Formula  Symmetry  System  Theory  Nearest-neighbor distance averaged over all atoms [Å]  Slab thickness d between the centres of the outermost atoms [Å]  Minimum interatomic distance [Å]
VTiO4(010)  Cmmm  6.4 Å thick  DFT-LDA  1.819  5.797  1.749